When beta-hafnium nitride chloride is calculated with r²SCAN+rVV10, the specific heat capacity at constant volume cV (T = 298 K) is 0.263 J/g·K.
When cesium difluorophosphate (CsPO2F2) (No. 62) is calculated with DFT-r2SCAN, the specific heat capacity at constant volume cV (T = 298 K) is 0.471 J/g·K.
When RbMn2Cl5 (No. 63) is calculated with r²SCAN+U+rVV10, the specific heat capacity at constant volume cV (T = 298 K) is 0.510 J/g·K.
When UMoO5 (Pcca) is calculated with r²SCAN+U, the specific heat capacity at constant volume cV (T = 298 K) is 0.330 J/g·K.
When manganese phosphorus trisulfide (MnPS3) (No. 12) is calculated with r²SCAN+rVV10, the specific heat capacity at constant volume cV (T = 298 K) is 0.586 J/g·K.
When spinel manganese dioxide is calculated with r²SCAN+U, the specific heat capacity at constant volume cV (T = 298 K) is 0.585 J/g·K.
We ran DFT-r2SCAN on RbLaF4 (No. 62) and found that its specific heat capacity at constant volume cV (T = 298 K) is 0.454 J/g·K.
We ran r²SCAN+U on K3U2ZrO9 (P3m1) and found that its specific heat capacity at constant volume cV (T = 298 K) is 0.386 J/g·K.